Within r2SCAN+rVV10, MgNaBO3 (C2/c) is found to have a CBM effective mass of 0.47 m_0.
Sr2HfNbO6 (P4/mmm) (at 9 GPa) was studied in PBEsol, where its density of states N(E) averaged over approximately EF ± 0.2 eV equals 0.197 states/eV per atom.
Within r2SCAN+D3(BJ), ordered NbMoSe2.5Te1.5 (Pm) is found to have a density of states N(E) averaged over approximately EF ± 0.4 eV of 0.376 states/eV per atom.
Cr3HgYO8 (P63mc) was studied in r2SCAN, where its magnetic moment equals 0.54 μB per atom.